{"formula": "Ir(acac)(CO)2 adsorbate on iridium (211) with an Si precoverage of 2.2 per nm²", "case": "1.82 nm² cell, acac: acetylacetonate", "xc": "rev-vdW-DF2", "shortest interfacial Ir–Si bond, adsorbate Ir to surface Si [Å]": 2.38, "shortest Ir(adsorbate)–Ir(surface) bond length [Å]": 2.80, "shortest interfacial C–Ir bond, adsorbate C to surface Ir [Å]": 1.96, "shortest interfacial O–Ir bond, adsorbate O to surface Ir [Å]": 2.11, "shortest interfacial O–Si bond, adsorbate O to surface Si [Å]": 1.93, "d_max(C-C) within the adsorbate [Å]": 1.51}